Calculated properties

Formula  Symmetry  Functional  Result  measured
Ca2SnO4  Pbam  r²SCAN  E<sub>g</sub>^dir (r2SCAN starting bands) 3.57 eV  band gap = 5.05 eV
SrGa2N2  R-3m  HSE  calculated minimum direct band gap 1.79 eV; crystallographic density D<sub>x</sub> 5.91 g/cc; energy relative to competing phases 136 meV per atom  -